First-principles data

Within r2SCAN+rVV10, single Na atom on freestanding GaSe monolayer with one Se vacancy in the top Se layer (where it lands from above) is found to have a Bader charge of Na of 0.89 e, a Hirshfeld moment of Na of 0.01 μB, a net spin moment of 1 μB, a shortest Na-Se distance of 2.97 Å and a shortest Na-Ga distance of 3.18 Å.

Within r2SCAN+rVV10, HfBr4 on Mo(110) precovered with 0.5 ML O in threefold hollow sites, (2×1) cell (coverage 0.89 per nm², intact) (remark: partly dissociated, with a bond stretched by over 18%) is found to have a shortest bond from adsorbate Br to surface Mo of 2.73 Å, a shortest bond from adsorbate Hf to surface O of 2.02 Å and a largest change in Br-Hf bond length on adsorption of 0.518 Å.